At the HSE06-D3(BJ)//r²SCAN+rVV10 level, the etch step (*Ge)GeBr3 + HF(g) + H2O(g) → *GeH + GeBr3F(g) + H2O(g) (HF breaking the last Ge-Ge back bond, with H2O as the proton's relay) on (111) surface of germanium with every outermost atom terminated by a single hydrogen atom (1.25 nm² supercell) (remark: its k-points omit Γ, so the gap may be too wide) shows a calculated electronic band gap of the thin slab prior to the step, with surface states included of 1.82 eV, a highest occupied level of the slab relative to the vacuum level before reaction of -5.46 eV, an energy of the lowest unoccupied state of the initial slab, referenced to vacuum of -3.64 eV, a calculated Eg of the thin slab at the TS, surface states included of 1.13 eV, a calculated HOMO–LUMO gap of the thin slab after the step (including surface states, any gaseous product removed) of 1.82 eV and a top of the slab's occupied states relative to vacuum at the end of the step, with any evolved gas removed of -4.87 eV.

At the transition-state theory on HSE06-D3(BJ)//r²SCAN+rVV10 with a CCSD(T) cluster correction level, the reaction (O)2Si(SiCl3)Cl* + H2O → (O)2Si(SiCl3)(OH)* + HCl (co-reactant's ligand exchange; following O-H* + Si2Cl6 → O-Si(SiCl3)Cl2* + HCl and then O-H* + O-Si(SiCl3)Cl2* → (O)2Si(SiCl3)Cl* + HCl; the grafted Si is bonded to two O of the surface; SiCl3 = trichlorosilyl) on a-SiO2 surface with an areal OH density of 4.1 × 10¹⁴ cm⁻² (1.45 nm² surface cell) (remark: r2SCAN+rVV10 missed its lab check on barriers; a higher saddle may lie on the way; one patch of a glass that a learned potential made) shows a log10 of the barrier-crossing rate in s⁻¹ per vacant site from the gas phase at 100 °C and 1 Torr of -4.7, a log10 of the barrier-crossing rate in s⁻¹ per vacant site from the gas phase at 200 °C and 1 Torr of -3.4, a log10 of the barrier-crossing rate in s⁻¹ per vacant site from the gas phase at 300 °C and 1 Torr of -2.6, a log10 of the barrier-crossing rate in s⁻¹ per vacant site from the gas phase at 400 °C and 1 Torr of -2.0, a log10 of the rate constant (s⁻¹) for reaction from the adsorbed state at 100 °C of -0.3 and a log10 of the rate constant (s⁻¹) for reaction from the adsorbed state at 200 °C of 2.1.

According to DFT (r2SCAN), an In dangling bond (backed by two P and one O) with added F near the interface of Al2O3 on In-terminated InP(001) (0.3 Å into the InP from interface 2, the lower cation-terminated (001) face of InP against Al2O3) (remark: one site in one model; shallow levels aren't counted; a lower structure may be missing; the passivant also bonds to other atoms) has a stable charge state q for EF anywhere in the InP band gap of 0.00 e.

According to rev-vdW-DF2, CCHCHCC* → CCHCHC* + C* on Al/Ru-terminated RuAl(110) (remark: this method missed its lab check) has a barrier height from the adsorbed reactant to the transition state of 1.22 eV.

According to DD-PBE0 on HSE06 geometries, a Li dopant on a Zn site adjacent to a Hf dopant on an In site in InGaZnO4 [P2/m, #10] (Ga and Zn ordered in rows, charge +1, spin 1/2, on the In site with 6 O at a mean 2.19 Å, about C1 symmetry, nucleus: O with 2 Ga at 1.97 Å and 1 Li at 2.14 Å, with the most spin) has an a_iso(¹⁷O) of -51.7 MHz, a ¹⁷O anisotropic hfi parameter (A∥ − a)/2 of -124 MHz, a ¹⁷O quadrupolar coupling constant CQ of -12.5 MHz and a local spin population from Voronoi analysis of 0.809 electrons.

According to HSE06 on r²SCAN geometries, a Zn atom (bonded to 5 O; to 4 O without the defect; 2.54 Å from the defect) at an O vacancy holding two H (charge +2; as one H on metal and a hydroxyl; the missing O was bonded to 3 In and 1 Zn; nearest metals Zn at 1.7 Å, In at 2.0 Å, In at 2.6 Å, In at 3.0 Å and In at 3.6 Å) in amorphous indium-zinc oxide (1:3 In:Zn) (remark: such values missed their lab check; a learned potential made the glass) has a nuclear quadrupole coupling constant C_Q of ⁶⁷Zn of -30.8 MHz.

At the r²SCAN+rVV10 level, polar orthorhombic (Pca21) Hf0.5Zr0.5O2 with La on 6.25% of the cation sites and W on 3.12% of the cation sites (stress-free, one quasi-random Zr15Hf14La2WO64 cell, single domain, axis 1 the long one and 3 along the polarization as counted from fluorite) (remark: not checked against measurements) shows a 33 component of the piezoelectric strain tensor d of -2.9 pm/V, a 31 component of the piezoelectric strain tensor d of -4.6 pm/V, a 32 component of the piezoelectric strain tensor d of -2.0 pm/V, a 15 component of the piezoelectric strain tensor d of -3.5 pm/V, a 24 component of the piezoelectric strain tensor d of 7.7 pm/V and a d33,f with in-plane substrate clamping, along c of -4.90 pm/V.

According to transition-state theory with Eckart tunneling on PW6B95-D3(BJ)//ωB97X-D3(BJ), the gas-phase ligand-exchange reaction GeCl2(CH3)2 + Al(CH3)3 → GeCl(CH3)3 + Al(CH3)2Cl (remark: not checked against measurements) has a common logarithm of the high-pressure limiting rate coefficient in cm³ molecule⁻¹ s⁻¹ at 100 °C of -23.4, a common logarithm of the high-pressure limiting rate coefficient in cm³ molecule⁻¹ s⁻¹ at 200 °C of -21.7, a common logarithm of the high-pressure limiting rate coefficient in cm³ molecule⁻¹ s⁻¹ at 300 °C of -20.6 and a common logarithm of the high-pressure limiting rate coefficient in cm³ molecule⁻¹ s⁻¹ at 400 °C of -19.8.

According to r²SCAN ΔSCF on r²SCAN+rVV10 geometries, a Cl atom (in Cl5Si2; bonded to Si, and to Al of the surface) of reacted Si2Cl6 (split into Cl5Si2 (on Al) and Cl (on Al)) on bare Al(111) (coverage 0.91 per nm²) (remark: not checked against measurements; other products may be lower) has a ΔBE(Cl 2p3/2) vs. Cl bonded to Si in Si2Cl6(g) (adsorbate-free surface work function Φ added) of -2.98 eV, a Cl 2p3/2 BE shift, initial-state part (adsorbate-free surface WF added, reference: Cl bonded to Si in gas-phase Si2Cl6) of -0.43 eV and a Cl 2p3/2 BE shift due to final-state effects, referenced to Cl bound to Si in Si2Cl6 vapor (WF of the adsorbate-free surface added to the BE) of -2.55 eV.

At the HSE06 on r²SCAN geometries level, a Zn atom (bonded to 4 O at 1.90 to 2.08 Å) in amorphous gallium-zinc oxide (1:2 Ga:Zn) (quenched sample no. 3, free of defects) (remark: such values missed their lab check; a learned potential made the glass) shows a nuclear quadrupole coupling constant C_Q of ⁶⁷Zn of -22.9 MHz.

At the r²SCAN+rVV10 level, the reaction O-H* + Si3H8 → O-SiH2(SiH3)* + SiH4 (first ligand exchange) on hydroxylated monoclinic HfO2 (-111) with terminal and bridging OH densities of 2.3 and 2.3 nm⁻² respectively (1.31 nm² surface cell) shows a calculated post-reaction bandgap of the thin slab with surface states included and any volatile product desorbed of 4.82 eV.

At the transition-state theory with Eckart tunneling on PBE0-D3(BJ)//ωB97X-D3(BJ) level, the gas-phase reaction Ru(acac)2(CO) + cyclo[NHSiH2NHSiH2] → RuH(cyclo[NSiH2NHSiH2])(acac)2(CO) (second reactant: a molecular model of a silazane ring of two Si; surface modeled: silicon nitride; acac: acetylacetonate) (remark: not checked against measurements; the pair has a much lower bound form, so the molecule may stay on the site instead; a structure keeps a stray imaginary mode) shows a common logarithm of the high-pressure limiting rate coefficient in cm³ molecule⁻¹ s⁻¹ at 100 °C of -42.2, a common logarithm of the high-pressure limiting rate coefficient in cm³ molecule⁻¹ s⁻¹ at 200 °C of -36.6, a common logarithm of the high-pressure limiting rate coefficient in cm³ molecule⁻¹ s⁻¹ at 300 °C of -32.9 and a common logarithm of the high-pressure limiting rate coefficient in cm³ molecule⁻¹ s⁻¹ at 400 °C of -30.2.

According to DFT (r2SCAN), an O atom (bonded to 1 Ga and 2 Zn; 3.29 Å from the defect) at an O vacancy (charge 0; the missing O was bonded to 1 Ga and 2 Zn; nearest metals Zn at 1.6 Å, Ga at 1.6 Å, Zn at 2.1 Å, Zn at 3.3 Å and Ga at 3.3 Å) in amorphous In-Ga-Zn-O (In:Ga:Zn = 1:1:2) (remark: such values missed their lab check; a learned potential made the glass; includes a lasting rearrangement of the glass) has an electric quadrupole coupling constant C_Q of the O-17 nucleus of 4.83 MHz and a quadrupolar asymmetry parameter ηQ of 0.23.

At the LDA on r²SCAN+rVV10 geometries level, a freestanding (111)-oriented monoclinic ZrO2 (P21/c) thin film with a thickness of 6 cation layers (2 Zr replaced by Al in the middle of the film, with 1 O vacancy, per 49 Å² cell, no adsorbates) (remark: not checked against measurements) shows a dopant solution energy with corundum Al2O3 and monoclinic ZrO2 as reservoirs of 1.547 eV per Al and an unsigned change in vacuum-level step relative to the undoped film of 0.36 eV.

According to PBEsol on r²SCAN geometries, substitutional Ag on the Zr site in amorphous ZrB2 (mean of the per-site values) (remark: not checked against measurements; a learned potential made the glass; some hops differ from the host atom's; sites were chosen for an easy hop of the host's atom) has an impurity–vacancy binding energy with a neighboring V_Zr (positive values mean attraction) of 0.30 eV.

According to hybrid DFT (HSE06), N on O's site next to Nb on Zr's site in monoclinic ZrO2 [P21/c] (in its lowest form at each charge) (remark: not checked against measurements) has a lowest principal elastic dipole moment at charge 0 (positive sign: defect expands the lattice) of -6.2 eV, an intermediate eigenvalue of the elastic dipole tensor in charge state 0 (positive for lattice expansion) of -3.8 eV and a largest principal value of the elastic dipole tensor in charge state 0 (positive for lattice expansion) of -2.3 eV.

According to HSE06 on r²SCAN geometries, Bi on P's site at the In core of the 90° Shockley partial in InP [F-43m] (Burgers vector 1/6⟨112⟩, line along ⟨110⟩, glide plane (111), core structure: glide set, with the double-period reconstruction, one defect per 16.7 Å of line) (remark: the same calculation in r2SCAN missed its lab check in Si; the core shifts or is rebuilt, so it depends on the defects' spacing) has a segregation energy to the dislocation for charge state 0, sign chosen so that positive means attraction of 0.71 eV.

At the r²SCAN+rVV10 level, an unsupported 6-cation-layer (011) slab cleaved from ferroelectric o-Hf0.5Zr0.5O2 (Pca21) (polar along c, Hf and Zr ordered in alternate layers, positive face carrying 1 extra OH⁻ and negative face 1 extra H⁺ per 37 Å²) (remark: not checked against measurements; the bare film is only metastable) shows an adsorption energy ΔE_ads of H2O on the bare slab, normalized per pair of surface charges added (negative if stabilizing) of -3.248 eV.

According to LAK on r²SCAN geometries, an O atom (bonded to 1 Ga and 2 Zn; to 1 Ga and 3 Zn without the defect; 3.28 Å from the defect) at an O vacancy (charge +2; the missing O was bonded to 2 Ga and 2 Zn; nearest metals Ga at 1.9 Å, Zn at 2.2 Å, Zn at 2.3 Å, Ga at 3.3 Å and Zn at 3.6 Å) in amorphous gallium-zinc oxide (1:1 Ga:Zn) (remark: such values missed their lab check; a learned potential made the glass; includes a lasting rearrangement of the glass; the sign means little, as η is near 1) has an electric quadrupole coupling constant C_Q of the O-17 nucleus of -3.71 MHz.

At the r²SCAN+rVV10 level, a 3-atom Au cluster on TiN(111), with a full layer of F in the places of the next N (lowest form found, unreacted with the surface) (remark: this method missed its lab check; rests on an intact structure that is metastable against reacting with the surface; an idealized termination) shows an energy per atom relative to the bulk metal of 2.18 eV and an Eb/n relative to isolated gas-phase atoms (positive = bound) of 1.64 eV.

According to hybrid DFT (HSE06), a Ti dopant on an Al site adjacent to a C dopant on a N site in AlN (charge -1, spin 1/2, about Cs symmetry, nucleus: Al with 1 C at 1.89 Å and 3 N at 1.90 to 1.91 Å, 3.14 Å from the atom with the most spin, mean of 2 alike) has a quadrupole coupling constant CQ(²⁷Al) of -7.76 MHz, an electric field gradient asymmetry parameter of 0.25, a local spin population from Voronoi analysis of 0.003 electrons, a s-orbital spin population in the atom's PAW sphere of 0.001 electrons and a p-orbital spin population in the atom's PAW sphere of 0.001 electrons.

According to TASK, the oxygen vacancy with added fluorine near the interface between GeO2 and (001) germanium (0.4 Å into the a-GeO2 from interface 1) (remark: one site in one model; a metastable level in HSE06; the same calculation in HSE06 missed its lab check) has an ε(+1/0) − E_VBM, Ge of 0.66 eV and an ε(0/-1) − E_VBM, Ge of 0.44 eV.

According to HSE06-D3(BJ) on r²SCAN+rVV10 geometries, PtSSe over ZrS2 (Se, Pt and S planes from the bottom up) at the AbC AbC/AbC BcA midpoint stacking (stacking written from the bottom layer up, anion sites capitalized, lattice mismatch fully accommodated by strain) (remark: not checked against measurements) has a change in electrostatic potential from the bottom vacuum to the top vacuum of -735.1 mV.

At the ωB97M-V/SMD//B3LYP-D4 level, the aqueous-phase hydrolysis of the Si-N linkage by water in the Si(NH2)3-N(CH3)SiH3 cluster representing SiCN (associative pathway in pure water, 3 extra explicit H2O) (remark: this method missed its lab check; in ωB97M-V/SMD it lies below a neighboring minimum, so is no barrier from that side) shows a Gibbs free energy of the fourth transition state (H transfer) relative to the separated reactants at 25 °C of 27.1 kJ/mol.